First-principles data

Tl2Pb2S3 (C2/m), +2% biaxial strain in the (001) plane, other dimensions held; r2SCAN+rVV10 (remark: without LO-TO splitting); maximum zone-center phonon frequency (no LO-TO splitting): 248 cm-1
hexagonal SnPt, -0.75% biaxial strain in the (0001) plane; HISS (remark: without LO-TO splitting); maximum zone-center phonon frequency (no LO-TO splitting): 198 cm-1